As4 Ba2 La2 Ni1 (space group P63/mmc, #194) | r2SCAN (remark: the magnetic order is undecided) | maximum on-site magnetic moment: 0.56 μ_B | magnetisation μ0M: 0.04 T | magnitude of the spin polarisation of the Fermi-level density of states: 24 % | E(lowest non-FM order) − E(FM): 0.0 meV per magnetic atom
Cu3 O6 V1 (space group P21/c, #14) | r2SCAN | maximum on-site magnetic moment: 0.88 μ_B | magnetisation μ0M: 0.00 T | E(lowest non-FM order) − E(FM): -32 meV per magnetic atom